Computed values

When H interstitial near the Si(001) interface with Si2N2O (0.8 Å into the amorphous Si2N2O from interface 1, bonded to 1 Si at charge +1, bonded to 1 Si at charge -1) is calculated with hybrid DFT (HSE06) (remark: one site in one model; includes a wider rearrangement of the stack; this method missed its lab check), the (0/-1) charge transition level above the VBM of amorphous Si2N2O is 2.46 eV and the (0/-1) charge transition level below the CBM of amorphous Si2N2O is 2.55 eV.